Computed values

tetragonal PdCrSnO6 (P4_2nm, #102), at 600 K | r2SCAN meta-GGA | κ_lat (a axis) 7.7 W/(m·K) | phonon thermal conductivity along b 7.7 W/(m·K) | lattice part of the thermal conductivity along c 8.2 W/(m·K)
rock-salt sodium iodide | r²SCAN+rVV10 | energy above the convex hull 0.0 meV atom⁻¹ | atomisation energy per atom 2.77 eV per atom | crystal density 3.80 g/cm3 | energy of formation including the spin-orbit interaction -1.458 eV per atom; vs experimental value: cohesive energy = 507 kJ/mol, density = 3.667 g/cm³, formation enthalpy = -288 kJ/mol, or -1.49 eV/atom (298 K)
NaCl-type strontium selenide, at 600 K | r²SCAN+rVV10 | lattice thermal conductivity (kL) 7.4 W/(m·K) | lattice thermal conductivity without isotope scattering 7.5 W/(m·K) | phonon thermal conductivity κph in grains of size 100 nm 5.6 W/(m·K) | lattice component of thermal diffusivity 5.5 mm²/s | volumetric specific heat at constant volume 1.35 MJ/(m³ K) | mode-heat-capacity-weighted average anharmonic linewidth as a percentage of frequency 1.9
Sr7Hf(BO3)6 (R-3), B 1s core level | HSE06 hybrid DFT | core-level binding energy referenced to the VBM 187.94 eV